Simulation summary

1. (100)-oriented LiF surface, reaction Li(PEt3)* + F* → Li vacancy + LiF(PEt3)(g) at a top Li atom (originally bonded to 5 F), surface unit cell of 1.18 nm²: HSE06-D3(BJ)//r2SCAN+rVV10 (remark: not checked against measurements) desorption energy of the etch product 4.26 eV
2. Ta substituting for Si at the Σ5 (310)[001] symmetric tilt grain boundary in fluorite CoSi2, one solute atom per 0.89 nm²: r2SCAN meta-GGA (remark: not checked against measurements; the fracture surfaces are metastable; the host has moments that may be an artifact) Rice-Wang change in the work of separation per solute atom (negative if embrittling) (solute left where the cleavage finds it) 0.86 eV, change in the work of separation per area (solute left where the cleavage finds it) 0.15 J/m², free-surface segregation energy from a substitutional site in bulk CoSi2 (negative if bound) (solute left where the cleavage finds it) -0.44 eV
3. low quartz (silica), (Ga_Si–S_O) defect complex, charge +2, C1 symmetry, atom: the defect's S, with 1 O and 1 Si as neighbours: r2SCAN meta-GGA single-atom (Einstein) wavenumber (stiffest axis, with all other atoms held) 539 cm-1, single-atom (Einstein) wavenumber (middle axis, with all other atoms held) 313 cm-1, single-atom (Einstein) wavenumber (softest axis, with all other atoms held) 157 cm-1
4. Mo2N [I41/amd], Na migration by the interstitial mechanism: r2SCAN meta-GGA Bader charge of Na (at the transition state) 0.64 e, magnetic moment of Na (at the transition state) 0 μB, relaxation volume (at the transition state) 17.4 Å³, shortest Na-Mo distance (at the transition state) 2.28 Å, shortest Na-N distance (at the transition state) 2.35 Å
5. wurtzite aluminum nitride, (Ga_Al–Ge_Al) defect complex, charge +1, atom: N with 1 Ge at 1.88 Å, 2 Al at 1.91 Å and 1 Ga at 1.98 Å, 1.9 Å from the defect: r2SCAN ΔSCF (remark: such values missed their lab check) core-level N 1s binding-energy shift (relative to the perfect crystal) 1.22 eV, initial-state part of the N 1s shift (relative to the perfect crystal) 1.52 eV, final-state (screening) part of the N 1s shift (relative to the perfect crystal) -0.30 eV
6. hexagonal lanthanum oxide, Ni_La, spin magnetic moments of 2 and 1 μB in charge states -1 and -2, respectively, metastable in charge state -1: r2SCAN meta-GGA (remark: it has rearranged away from the named sites; such values missed their lab check) relaxation energy (charge -1, from the geometry of charge -2) 1.05 eV, Huang Rhys factor (charge -1, from the geometry of charge -2) 39, effective phonon energy (charge -1, along the -1/-2 configuration coordinate) 22 meV, relaxation energy (charge -2, from the geometry of charge -1) 1.07 eV, Huang Rhys factor (charge -2, from the geometry of charge -1) 35, effective phonon energy (charge -2, along the -1/-2 configuration coordinate) 25 meV
7. In3AlAs4 [P-43m], Pt on Al's site, an ordered alloy: G0W0 from r2SCAN + r2SCAN+rVV10 relaxation energies (remark: spin-orbit coupling matters here, and is left out; less sure for a partly filled d or f shell; a lower state may be missing; not converged with the cell's size; not checked against measurements) transition level above valence band (+1/0) 0.42 eV, transition level above valence band (0/-1) 0.90 eV
8. low-density amorphous structure of InGaZnO4 at 5.24 grams per cubic centimetre, O atom (neighbours Zn at 1.83 Å (which has 3 O), Zn at 1.86 Å (4 O), Zn at 1.91 Å (4 O); 2.89 Å from the defect) at an O vacancy (charge +2; the missing O was bonded to 1 In, 1 Ga and 1 Zn; nearest metals Zn at 2.2 Å, Ga at 3.0 Å, Zn at 3.4 Å, In at 3.4 Å and Zn at 3.4 Å): r2SCAN with a full core hole (remark: such values missed their lab check; a learned potential made the glass; the structure isn't a minimum in HSE06; includes a lasting rearrangement of the glass) shift of the onset of the O K-edge absorption (relative to the same atom without the defect) -1.15 eV, shift of the centroid of the O K-edge absorption (relative to the same atom without the defect) 0.01 eV
9. scandium trialuminide (Al3Sc) [No. 221], L1_2 structure, equibiaxial tension in the (100) plane with equal in-plane strains, free along the normal: r2SCAN meta-GGA (remark: past the first instability in r2SCAN) mean in-plane true stress (at 10% biaxial strain) 12.4 GPa, mean in-plane true stress (at 10.5% biaxial strain) 12.3 GPa, mean in-plane true stress (at 11% biaxial strain) 9.81 GPa, mean in-plane true stress (at 12% biaxial strain) 8.08 GPa
10. amorphous In-Ga-Zn oxide (In:Ga:Zn = 1:3:2), O atom (bonded to 1 In and 2 Ga; to 1 In, 1 Ga and 1 Zn without the defect; 3.33 Å from the defect) at an O vacancy (charge +2; the missing O was bonded to 1 In, 2 Ga and 1 Zn; nearest metals In at 2.0 Å, Ga at 2.3 Å, Zn at 2.4 Å, Ga at 2.4 Å and In at 2.7 Å): LAK on r2SCAN geometries (remark: such values missed their lab check; a learned potential made the glass; includes a lasting rearrangement of the glass) quadrupole coupling C_Q of ¹⁷O 3.74 MHz
11. bilayer of GaSe-type GaInS2 (S-Ga-In-S from the bottom) on PtSe2 in AbC AbbA stacking, stacking written from the bottom layer up, anion sites capitalized, lattice mismatch fully accommodated by strain: r2SCAN+rVV10 (remark: not checked against measurements) interlayer spacing between the facing atomic planes 3.060 Å, electrostatic potential step (vacuum above minus below) -283.2 mV, interlayer shear mode of rigid layers 16.1 cm-1, interlayer breathing mode of rigid layers 23.9 cm-1, electron transfer from the lower layer to the upper -3.65 ×10¹² cm⁻²
12. rutile germanium dioxide [No. 136], Y_Ge, charge +1, spin 1, about C2v symmetry, nucleus: Ge with 6 O at 1.79 to 1.94 Å, 1.94 Å from the atom with the most spin, mean of 2 alike: PBEsol on HSE06 geometries (remark: not a gapped ground state in this method; the isotropic part lacks core polarization) isotropic ⁷³Ge hyperfine coupling a 3.96 MHz, axial ⁷³Ge hyperfine coupling b (A∥ = a + 2b) 0.07 MHz